Calculated properties

HexSH adsorbed on bare Cu(111), non-dissociative adsorption, θ = 0.67 nm⁻² | rev-vdW-DF2 | shortest S(adsorbate)-Cu(surface) bond length: 2.35 angstrom